- the gas-phase dissociative electron attachment e⁻ + IrCp(CO)(SMe2) → IrCp(CO)⁻ + Me2S: ωB97M-V//ωB97X-D3(BJ) (remark: not checked against measurements) 0 K thermochemical threshold energy 0.57 eV
- interstitial H in amorphous InGaZnO4 of low density (4.75 g/cm³), 168-atom sample no. 1: r2SCAN + transition-state theory (remark: a learned potential made the glass; the activation energy is too high, to judge by measurements) log10 of the effective defect diffusivity in cm²/s at 100 °C, Fermi level at the conduction band minimum, including trapping at charge -1 -15.8, log10 of the effective defect diffusivity in cm²/s at 200 °C, Fermi level at the conduction band minimum, including trapping at charge -1 -12.9, log10 of the effective defect diffusivity in cm²/s at 300 °C, Fermi level at the conduction band minimum, including trapping at charge -1 -11.0, log10 of the effective defect diffusivity in cm²/s at 400 °C, Fermi level at the conduction band minimum, including trapping at charge -1 -9.7
- an antiparallel bilayer of GaSe in AbbA AccA stacking, sites lettered from the bottom, anions in capitals: DFT-LDA (remark: not checked against measurements) energy relative to AbbA BaaB stacking 56.48 meV per unit cell, vertical distance between the nearest atomic planes of adjacent layers 3.824 Å
- In-Ga-Zn oxide (amorphous, 1:3:6 metal atomic ratio), Zn atom (neighbours O at 1.85, 1.90 and 1.99 Å; nearest metal Zn at 2.95 Å; 2.43 Å from the defect) at an O vacancy (charge +1; the missing O was bonded to 1 In, 1 Ga and 1 Zn; nearest metals In at 2.1 Å, Ga at 2.2 Å, Zn at 2.4 Å, Zn at 3.2 Å and Ga at 3.2 Å): r2SCAN meta-GGA (remark: a learned potential made the glass; it may ionize in a larger cell; this form is never the stable one in HSE06) s-like net spin within the atom's PAW radius 0.003 electrons, p-electron spin moment of the atom within its PAW sphere 0.005 electrons, on-site d spin population (PAW sphere) 0.007 electrons
- boron-doped zinc blende Al0.75Sc0.25N, 2.08 at.% on the cation sublattice, stress-free, one quasi-random Al35Sc12BN48 cell: DFT (PBEsol) (remark: not checked against measurements) ΔE relative to wurtzite 90.8 meV per formula unit
- decomposition of adsorbed MoO2 to adsorbed MoO and adsorbed O on silicon-terminated tetragonal MoSi2(112) with 12.1 preadsorbed oxygen atoms per square nanometer, 1.24 nm² cell: RPBE//rev-vdW-DF2 (remark: the layer has a lower arrangement that the search missed; the surface itself rearranges; the layer rearranges into a higher form than its reference, and a lower one may exist; may include a further rebuilding of the surface; the clean surface was searched harder than the layer) ΔΔE_TS (covered − clean, each vs. gas phase) 1.67 eV
- the product complex of the gas-phase reaction WCl5 + Si(OCH3)(OSiH3)3 → W(OSi(OSiH3)3)Cl4 + CH3Cl, doublet; second reactant: a molecular model of a methoxy group; surface modeled: silica: r2SCAN-D4//ωB97X-D3(BJ) (remark: not checked against measurements; strong spin-orbit coupling is left out) H − H(separated reactants) at 298 K -100.3 kJ mol⁻¹
- substrate-free HfO2 film with a thickness of 8 cation layers, cut parallel to the (011) plane of the polar Pca21 crystal, polar axis c, with 4 H2O taken up on each face and 1 × (H⁺ taken off on the positive face and H⁺ added on the negative face) per 37 Å² cell: r2SCAN+rVV10 (remark: not checked against measurements) mean cation–anion bond length in cation layer 1 (numbered from the positively polarized face) 2.105 Å, mean cation–anion bond length in cation layer 2 (numbered from the positively polarized face) 2.139 Å, mean cation–anion bond length in cation layer 3 (numbered from the positively polarized face) 2.130 Å, mean cation–anion bond length in cation layer 4 (numbered from the positively polarized face) 2.132 Å, mean cation–anion bond length in cation layer 5 (numbered from the positively polarized face) 2.131 Å, mean cation–anion bond length in cation layer 6 (numbered from the positively polarized face) 2.132 Å
- diamond cubic Si [Fd-3m], B on Si's site next to S on Si's site, charge 0, C3v symmetry, atom: the defect's S, with 3 Si as neighbours: r2SCAN meta-GGA largest principal self-force constant with all other atoms frozen 8.70 eV/Å², intermediate principal value of the onsite force-constant tensor Φii (all other atoms clamped) 8.40 eV/Å², minimum principal value of the onsite force-constant tensor Φii (all other atoms clamped) 4.43 eV/Å²
- amorphous-phase Ga2O3, Ga atom (bonded to 5 O at 1.90 to 2.11 Å), defect-free, quenched sample 4: r2SCAN with semicore states (remark: such values missed their lab check; a learned potential made the glass; the sign means little, as η is near 1) ⁷¹Ga quadrupolar coupling constant C_Q 20.9 MHz
- Mo [Im-3m], free-standing 2.37 nm thick (100) film, 15 atomic layers: RPBE on rescaled r2SCAN geometries (remark: this method missed its lab check on elements' work functions) work function Φ 3.67 eV
- MoOCl4 on unpassivated RuAl(110), coverage 1.00 per nm², reacted: split into MoOCl3 (on Al and Ru) and Cl (on Al and Ru), 1 Mo-Cl bond opened: r2SCAN+rVV10 (remark: this method missed its lab check; other products may be lower) adsorption energy of the reacted state relative to the gas-phase molecule (negative if exothermic) -5.14 eV
- a-HfO2/a-In2O3 stack, In atom (bonded to 4 O at 2.02 to 2.06 Å; 3.6 Å from the defect's centre; 2.7 Å into the amorphous In2O3 from the interface) at an O vacancy with added 2 H (charge +4; 0.3 Å into the amorphous In2O3 from the interface) in a stack: PBEsol ΔSCF on HSE06 geometries (remark: atoms' shifts narrowly missed their lab check; one small model of the interface; includes a wider rearrangement of the stack; atoms move off their sites; the passivant doesn't stay bonded at the defect) In 3d binding energy shift relative to the average inside the defect-free amorphous In2O3 0.44 eV, In 3d initial-state shift with respect to the average binding energy in the interior of the amorphous In2O3 without the defect 0.40 eV, In 3d CLS, screening part (ref. mean line inside defect-free a-In2O3) 0.04 eV
- non-crystalline SiO2 with 4.1 surface OH groups per square nanometer, Mo(CO)6 adsorbed on a full inhibitor layer of CF3COOH (bound by CF3COOH + OH* → C2O2F3* + H2O; 3.4 per nm²), less one molecule per cell,, 1.45 nm² cell, gas at 10 Pa: transition-state theory on r2SCAN+rVV10 (remark: not checked against measurements; one patch of a glass that a learned potential made; the slab has a lower form; with estimated vibrations) log10 of the equilibrium fractional coverage of the molecular (non-dissociated) precursor state at 250 °C, ignoring its reactions -6.8
- In-Ga-Zn oxide (amorphous, 1:3:2 metal atomic ratio), Zn atom (neighbours O at 1.93, 2.04 and 2.08 Å; H at 1.58 Å; nearest metal Ga at 2.92 Å; 1.58 Å from the defect) at an O vacancy holding one H (charge -1; as H on metal; the missing O was bonded to 2 Ga and 1 Zn; nearest metals Zn at 1.9 Å, Ga at 2.0 Å, Ga at 2.7 Å, Ga at 3.2 Å and In at 3.4 Å): r2SCAN meta-GGA (remark: not checked against measurements; a learned potential made the glass; metals trap two of the electrons, and in HSE06 such forms are almost never as stable as charge +1; without the cell's charged background, about 0.2 eV higher per unit of positive charge; with the core hole its sign may differ) Zn 1s XPS binding energy shift (initial-state approximation) referenced to the mean of all Zn sites in the defect-free film 0.35 eV, ΔEB(Zn 1s, initial state) with respect to the same site in the defect-free cell 0.29 eV
- bare Ge(100) in the p(2×2) buckled-dimer reconstruction, Cl atom (in Cl3Hf; bonded to Hf; Cl-Hf 2.29 Å) of the adsorbed product of the step HfCl4 → HfCl3* + Cl*, coverage 0.78 per nm²: r2SCAN+rVV10 (remark: the product may have lower forms) height above the topmost non-hydrogen atom of the adsorbate-free surface 3.2 Å
- splitting of surface-bound SiH3OC(CH3)(CHC(CH3)(O)) into surface-bound acac and SiH3 fragments on the NiSi2(111) slab terminated by silicon, acac: acetylacetonate: harmonic transition-state theory on r2SCAN+rVV10//rev-vdW-DF2 (remark: the same calculation in rev-vdW-DF2 missed its lab check on barriers) log10(k_rev/s⁻¹) at 300 °C, per site at unit coverages 2.2, log10 of the reactive sticking coefficient at 300 °C 0.0
- atomic Cl adsorbed on GaN(10-10), with one F on each top Ga and one H on each top N, coverage 1.01 per nm²: RPBE-D3//r2SCAN+rVV10 (remark: not checked against measurements) adsorption energy E_ads (negative = exothermic) -0.34 eV, adsorption energy with respect to 1/2 Cl2(g) 0.95 eV
- SiO2 on the polar faces of 4H-SiC, C atom (bonded to 1 C at 1.29 Å and 3 Si at 1.95 to 2.04 Å; bonded to the added C; 3.4 Å into the 4H-SiC from the interface at the C face (000-1) of 4H-SiC) at interstitial C (charge +2; 2.3 Å into the 4H-SiC from the interface at the C face (000-1) of 4H-SiC) in a stack: r2SCAN ΔSCF on HSE06 geometries (remark: atoms' shifts narrowly missed their lab check; one small model of the interface; a final state kept from drawing electrons into an empty level) C 1s XPS chemical shift from the mean binding energy in the defect-free 4H-SiC interior 2.96 eV
- a 5-layer stack of WS2 in AbA BaB CbC BaB AbA stacking, sites lettered from the bottom, anions in capitals: r2SCAN+rVV10 (remark: not checked against measurements) Γ-point valence band edge referenced to the upper vacuum level -5.342 eV, layer-projected weight of the valence band maximum (VBM) on layer 1 from the bottom 6 %, layer-projected weight of the valence band maximum (VBM) on layer 2 from the bottom 26 %, layer-projected weight of the valence band maximum (VBM) on layer 3 from the bottom 34 %, layer-projected weight of the valence band maximum (VBM) on layer 4 from the bottom 26 %, layer-projected weight of the valence band maximum (VBM) on layer 5 from the bottom 6 %
- As dangling bond (backed by two Ga and one As) near the interface of Al2O3 on As-terminated GaAs(001), 1.2 Å into the GaAs from interface 1, the upper As-terminated (001) face of GaAs against Al2O3, total charge 0, reaction: As• + H2 → As-H + H: HSE06 hybrid DFT (remark: one path at one site in one model; the dangling bond's spin starts on another atom; a route with other bond changes is lower; the released atom ends up bonded, not free; not checked against measurements) ETS − EIS 0.73 eV, activation energy of the reverse reaction 0.58 eV
- ReF3 + O⁻ channel of DEA to gaseous ReOF3: B2GP-PLYP-D3(BJ)//ωB97X-D3(BJ) (remark: not checked against measurements) 0 K thermochemical threshold energy 4.97 eV
- gaseous BMe2(NEt2), name: (diethylamino)dimethylborane: binary-encounter-Bethe (BEB) theory on Hartree-Fock orbitals with an ωB97M-V threshold (remark: not checked against measurements) total cross section for ionization by electron impact at 10 eV 0.198 Å², total cross section for ionization by electron impact at 12 eV 0.547 Å², total cross section for ionization by electron impact at 15 eV 1.91 Å², total cross section for ionization by electron impact at 20 eV 6.41 Å², total cross section for ionization by electron impact at 30 eV 13.2 Å², total cross section for ionization by electron impact at 50 eV 19.0 Å²
- As-doped wurtzite GaN (8.33% anion substitution), stress-free, Ga48N44As4 cell: DFT-LDA (remark: not checked against measurements) unit-cell dimension a 3.217 Å, unit-cell parameter c 5.244 Å
- tetragonal (P42/nmc) ZrO2 with Cr on 12.5% of the cation sites and compensating vacancies on 3.12% of the O sites, stress-free, one quasi-random Zr28Cr4O62 cell: r2SCAN meta-GGA (remark: the same calculation in r2SCAN+rVV10 missed its lab check; the tetragonal cell is distorted, and is tetragonal only on average) average clamped static dielectric constant 29.6, minimum principal static dielectric constant (clamped, constant strain) 23.3, intermediate principal value of the clamped static dielectric tensor 27.8, highest principal static relative permittivity at constant strain 37.8
- C2H2* → CHC* + H* on I-precovered Al/Ni-terminated NiAl(110) (3.2 I/nm²), 0.94 nm² cell: optB88-vdW//rev-vdW-DF2 (remark: the same calculation in rev-vdW-DF2 missed its lab check on clean surfaces' barriers; the barrier may be too high, as the path starts above the reactants' lowest state; any barrier to entering the layer is left out) transition-state energy relative to the gas-phase reactant -0.63 eV
- rutile TiO2, (111) film clamped to the lattice of MoO2, space group C2/c, the ideal rutile cell's axes a ≤ b: r2SCAN+rVV10 (remark: this method missed its lab check; r2SCAN+rVV10 missed a lab check of how strain shifts anatase's soft mode; undoped rutile TiO2 comes out much too soft) soft-mode frequency along the a axis 122 cm-1, soft-mode frequency (E ∥ b) 122 cm-1, soft-mode frequency ωs in the c direction 100 cm-1, fractional soft-mode contribution to ε_ion along a 0.20, proportion of the ionic dielectric response along b arising from the soft phonon 0.20, soft-mode fraction of the ionic dielectric constant along c 0.33
- In-Ga-Zn oxide (amorphous, 1:2:1 metal atomic ratio), Zn atom (bonded to 4 O at 1.89 to 2.01 Å), defect-free, quenched sample 2: HSE06 on r2SCAN geometries (remark: such values missed their lab check; a learned potential made the glass) ⁶⁷Zn quadrupole coupling constant (C_Q) 29.3 MHz
- Rh(111) with adsorbed BH2F: optB88-vdW//rev-vdW-DF2 (remark: the same calculation in rev-vdW-DF2 missed its lab check; some starts fell apart, so it may be short-lived) E_ads (negative if bound) -0.14 eV, formation energy w.r.t. BH3(g) + HF(g) + H2(g) -1.60 eV
- bulk solid SnF4 [I4/mmm], etch reaction SnF4(s) + 2 Hhfac(g) → SnF2(hfac)2(g) + 2 HF(g): RPBE//r2SCAN+rVV10 (remark: only r2SCAN+rVV10 has a lab check's verdict) total reaction energy per atom removed 0.36 eV
- zinc-blende AlAs [F-43m], vacancy of Al next to a vacancy of As, in its lowest form at each charge: HSE06 hybrid DFT (remark: not checked against measurements) Ω_rel at q = 0 -0.2 Å³, dE_f/dε for biaxial strain in the (001) plane, tension positive, q = 0 1 meV/%, strain sensitivity of the defect formation energy under [110] uniaxial tensile stress, signed minimum over orientations (q = 0) -15 meV/%, maximum ∂E_form/∂ε over orientations, uniaxial tension along [110] with lateral relaxation, charge state 0 16 meV/%
- bare Ru(0001), reaction AlEt3 → AlC4H9* + C2H5* + H* (in which further bonds part too; AlEt3 = triethylaluminium), 1.01 nm² cell: r2SCAN+rVV10 (remark: not checked against measurements) ΔE, separated reactants → adsorbed products -3.77 eV